Simulation summary

Bi₃In₅O₁₂ in Ia-3d by r²SCAN => principal component of the electric field gradient at the bismuth site -12.8 ×10²¹ V/m², asymmetry parameter of the electric field gradient at Bi 0.47, Bi quadrupolar coupling magnitude 130 MHz, highest NQR transition frequency for Bi 21.3 MHz, principal component of the electric field gradient at the oxygen site 3.65 ×10²¹ V/m², asymmetry parameter of the electric field gradient at O 0.46
ScRuH₃ in Cmc2₁ by r2SCAN with spin–orbit coupling => valence-band spin splitting Δ_v 7 meV, conduction-electron spin splitting 3 meV